First-principles data

formula, system, theory, remark, result
amorphous SiO2 with 4.1 OH per nm², "Si atom (in C4H11OSi; bonded to O and 2 C, and to O of the surface) of the adsorbed product of the step O-H* + SiMe3(OEt) → O-SiMe2(OEt)* + CH4, coverage 0.69 per nm²", PBEsol ΔSCF on r2SCAN+rVV10 geometries, "not checked against measurements; one small patch, and a learned potential made the glass; the surface is metastable, as it has a lower form; the product may have lower forms", core-level Si 2p3/2 binding-energy shift (relative to Si bonded to O and 3 C in gaseous SiMe3(OEt)) 0.94 eV
adsorbate-free CoSi₂(111) cut to expose an intact Si-Co-Si sandwich layer, "Si atom (bonded to 2 N and 2 C) of intact adsorbed SiMe2(NMe2)2, 0.91 nm⁻² coverage", RPBE ΔSCF on r2SCAN+rVV10 geometries, not checked against measurements; the hole is probably overscreened in this small cell, "core-level Si 2p3/2 binding-energy shift (relative to Si bonded to 2 N and 2 C in gaseous SiMe2(NMe2)2, after adding the adsorbate-free surface's work function) 1.56 eV"
"OH-terminated m-HfO₂(1̄11) (terminal OH: 2.3 nm⁻², bridging OH: 2.3 nm⁻²)", "Si atom (bonded to 3 H and N; one of 2 alike) of intact adsorbed trisilylamine, 0.76 nm⁻² coverage", r2SCAN ΔSCF on r2SCAN+rVV10 geometries, not checked against measurements, core-level Si 2p3/2 binding-energy shift (relative to Si bonded to 3 H and N in gaseous SiH3(NSi2H6)) -1.66 eV; initial-state part of the Si 2p3/2 shift (relative to Si bonded to 3 H and N in gaseous SiH3(NSi2H6)) -0.41 eV; final-state (screening) part of the Si 2p3/2 shift (relative to Si bonded to 3 H and N in gaseous SiH3(NSi2H6)) -1.25 eV
amorphous Al2O3 with 7.2 OH per nm², "Si atom (in Cl2Si; bonded to 2 Cl, and to O and Al of the surface) of reacted SiCl2 (turned into Cl2HOSi (with OH from the slab, on Al)), coverage 0.90 per nm²", r2SCAN ΔSCF on r2SCAN+rVV10 geometries, "not checked against measurements; one small patch, and a learned potential made the glass; the surface is metastable, as it has a lower form; other products may be lower", core-level Si 2p3/2 binding-energy shift (relative to Si bonded to 2 Cl in gaseous SiCl2) -2.58 eV; initial-state part of the Si 2p3/2 shift (relative to Si bonded to 2 Cl in gaseous SiCl2) -1.21 eV; final-state (screening) part of the Si 2p3/2 shift (relative to Si bonded to 2 Cl in gaseous SiCl2) -1.37 eV
clean m-ZrO₂(1̄11), "Si atom (in C3H9Si; bonded to 3 C, and to O of the surface) of reacted SiHMe3 (split into C3H9Si (on O) and H (on Zr)), 0.75 nm⁻² coverage", HSE06 ΔSCF on r2SCAN+rVV10 geometries, not checked against measurements; other products may be lower, core-level Si 2p3/2 binding-energy shift (relative to Si bonded to H and 3 C in gaseous SiHMe3) 0.06 eV
clean C54-TiSi₂(001), "Si atom (bonded to 4 F, and to Si of the surface) of intact adsorbed SiF4, 0.64 nm⁻² coverage", r2SCAN ΔSCF on r2SCAN+rVV10 geometries, "not checked against measurements; the thin slab distorts; the surface is metastable, as it has a lower form; a bond of the surface opens", "core-level Si 2p3/2 binding-energy shift (relative to Si bonded to 4 F in gaseous SiF4, after adding the adsorbate-free surface's work function) -5.25 eV; initial-state part of the Si 2p3/2 shift (relative to Si bonded to 4 F in gaseous SiF4, after adding the adsorbate-free surface's work function) -1.34 eV; final-state (screening) part of the Si 2p3/2 shift (relative to Si bonded to 4 F in gaseous SiF4, after adding the adsorbate-free surface's work function) -3.91 eV"
clean (100) surface of silicon with p(2×2) ordering of buckled dimers, "Si atom (in SiH3; bonded to 3 H, and to Si of the surface) of reacted SiH4 (split into SiH3 (on Si) and H (on Si)), 0.85 nm⁻² coverage", HSE06 ΔSCF on r2SCAN+rVV10 geometries, not checked against measurements; other products may be lower, core-level Si 2p3/2 binding-energy shift (relative to Si bonded to 4 H in gaseous SiH4) -1.81 eV
amorphous InGaZnO4 with 6.9 OH per nm², "Si atom (in ClHSi; bonded to H and Cl, and to 2 O of the surface) of the adsorbed product of the step O-H* + O-SiHCl2* → (O)2SiHCl* + HCl (earlier: SiHCl3 binds at O-H and loses Cl as HCl), coverage 0.86 per nm²", PBEsol ΔSCF on r2SCAN+rVV10 geometries, "not checked against measurements; one small patch, and a learned potential made the glass; the surface is metastable, as it has a lower form; the product may have lower forms", core-level Si 2p3/2 binding-energy shift (relative to Si bonded to H and 3 Cl in gaseous SiHCl3) -2.72 eV
bare W(110) slab, "Si atom (in C6H15NSi; bonded to 2 H and N, and to 3 W of the surface) of reacted SiH3(NiPr2) (split into C6H16NSi (on W) and H (on W)), 0.88 nm⁻² coverage", r2SCAN ΔSCF on r2SCAN+rVV10 geometries, not checked against measurements; other products may be lower, "core-level Si 2p3/2 binding-energy shift (relative to Si bonded to 3 H and N in gaseous SiH3(NiPr2), after adding the adsorbate-free surface's work function) -1.11 eV; initial-state part of the Si 2p3/2 shift (relative to Si bonded to 3 H and N in gaseous SiH3(NiPr2), after adding the adsorbate-free surface's work function) 1.84 eV; final-state (screening) part of the Si 2p3/2 shift (relative to Si bonded to 3 H and N in gaseous SiH3(NiPr2), after adding the adsorbate-free surface's work function) -2.95 eV"
TiN(100) (clean surface), "Si atom (bonded to O and 3 C) of intact adsorbed SiMe3(OMe), 0.86 nm⁻² coverage", r2SCAN ΔSCF on r2SCAN+rVV10 geometries, not checked against measurements; the hole is probably overscreened in this small cell, "core-level Si 2p3/2 binding-energy shift (relative to Si bonded to O and 3 C in gaseous SiMe3(OMe), after adding the adsorbate-free surface's work function) -0.69 eV; final-state (screening) part of the Si 2p3/2 shift (relative to Si bonded to O and 3 C in gaseous SiMe3(OMe), after adding the adsorbate-free surface's work function) -1.70 eV"
bare Ir(111) slab, "Si atom (in SiH; bonded to H, and to 3 Ir of the surface) of the adsorbed product of the step SiH2Cl* → SiH2* + Cl* (earlier: SiH2Cl2 dissociates at its bond to Cl), 0.98 nm⁻² coverage", r2SCAN ΔSCF on r2SCAN+rVV10 geometries, "not checked against measurements; one H had left the Si atom beforehand, which the equation doesn't show; the product may have lower forms", "core-level Si 2p3/2 binding-energy shift (relative to Si bonded to 2 H and 2 Cl in gaseous SiH2Cl2, after adding the adsorbate-free surface's work function) -3.78 eV; initial-state part of the Si 2p3/2 shift (relative to Si bonded to 2 H and 2 Cl in gaseous SiH2Cl2, after adding the adsorbate-free surface's work function) -0.21 eV; final-state (screening) part of the Si 2p3/2 shift (relative to Si bonded to 2 H and 2 Cl in gaseous SiH2Cl2, after adding the adsorbate-free surface's work function) -3.57 eV"
clean NiSi(010) slab (Miller indices referred to the Pnma cell with b shortest), "Si atom (bonded to 3 N, and to Ni of the surface) of intact adsorbed SiH(NMe2)3, 0.89 nm⁻² coverage", RPBE ΔSCF on r2SCAN+rVV10 geometries, "not checked against measurements; the thin slab distorts; the surface is metastable, as it has a lower form; at best metastable, as a reacted form is lower", "core-level Si 2p3/2 binding-energy shift (relative to Si bonded to H and 3 N in gaseous SiH(NMe2)3, after adding the adsorbate-free surface's work function) -0.08 eV"
Ru(0001) with one hcp-bound O atom per four top-layer Ru atoms (2×2 periodicity), "Si atom (in C3H9Si; bonded to 3 C, and to O of the surface) of reacted SiHMe3 (split into C3H9Si (on O) and H (on Ru)), 0.99 nm⁻² coverage", PBEsol ΔSCF on r2SCAN+rVV10 geometries, not checked against measurements; other products may be lower, "core-level Si 2p3/2 binding-energy shift (relative to Si bonded to H and 3 C in gaseous SiHMe3, after adding the adsorbate-free surface's work function) 0.06 eV"
bare Rh(111) slab, "Si atom (in H3NSi3; bonded to H and N, and to 3 Rh of the surface; one of 3 alike) of reacted trisilylamine (split into H3NSi3 (on Rh) and 6 × H (on Rh)), 1.01 nm⁻² coverage", PBEsol ΔSCF on r2SCAN+rVV10 geometries, not checked against measurements; other products may be lower, "core-level Si 2p3/2 binding-energy shift (relative to Si bonded to 3 H and N in gaseous SiH3(NSi2H6), after adding the adsorbate-free surface's work function) -2.08 eV"
NH₂/NH-terminated β-Si₃N₄(0001) with 6.0 NH₂ nm⁻² and 6.0 NH nm⁻², "Si atom (in C6H15O3Si; bonded to 3 O, and to N of the surface) of the adsorbed product of the step N-H* + Si(OEt)4 → N-Si(OEt)3* + EtOH, 0.67 nm⁻² coverage", HSE06 ΔSCF on r2SCAN+rVV10 geometries, not checked against measurements; the product may have lower forms, core-level Si 2p3/2 binding-energy shift (relative to Si bonded to 4 O in gaseous Si(OEt)4) -1.45 eV
bare Mo(110) slab, "Si atom (in Cl3Si; bonded to 3 Cl, and to 2 Mo of the surface) of the adsorbed product of the step SiCl4 → SiCl3* + Cl*, 0.89 nm⁻² coverage", RPBE ΔSCF on r2SCAN+rVV10 geometries, not checked against measurements; the product may have lower forms, "core-level Si 2p3/2 binding-energy shift (relative to Si bonded to 4 Cl in gaseous SiCl4, after adding the adsorbate-free surface's work function) -4.34 eV"